Ba<sub>3</sub>Sr<sub>2</sub>CaF<sub>6</sub> (#12)
functional: HSE06
calculated band-gap energy: 0.0 eV

cadmium selenide (CdSe) (#136)
functional: PBEsol
calculated band-gap energy: 0.7 eV
measured: CdSe (hexagonal): band gap = 1.75 eV (direct, A valence band)

Pd5AuIn2 (I4/mmm)
functional: HSE06
calculated band-gap energy: 0.0 eV

CuScAl<sub>4</sub>O<sub>8</sub> (#160)
functional: HSE06
calculated band-gap energy: 2.9 eV

Ca<sub>3</sub>BeN<sub>2</sub>O (#123)
functional: B3LYP
calculated band-gap energy: 2.8 eV

tetragonal SrZrO3 (I4/mcm)
functional: HSE06
calculated band-gap energy: 5.2 eV

sulfur trioxide (SO<sub>3</sub>) (#14), +3% biaxial strain in the (010) plane, other dimensions held
functional: evGW@r²SCAN
calculated band-gap energy: 10.4 eV

ordered GdCoSi<sub>2.5</sub>Ge<sub>0.5</sub> (#38)
functional: HISS
calculated band-gap energy: 0.0 eV

La<sub>2</sub>PSe (#123)
functional: LDA
calculated band-gap energy: 0.0 eV

Zn<sub>2</sub>GeTe<sub>4</sub> (#121), -0.75% uniaxial strain along [100]
functional: B3PW91
calculated band-gap energy: 1.7 eV

ordered Mg<sub>0.8</sub>Zn<sub>0.2</sub>O (#71), -2% biaxial strain in the (010) plane
functional: DD-PBE0
calculated band-gap energy: 6.6 eV

silicon carbide (SiC) (#156)
functional: HSE06
calculated band-gap energy: 2.6 eV
measured: SiC (2H, P63mc): band gap = 3.33 eV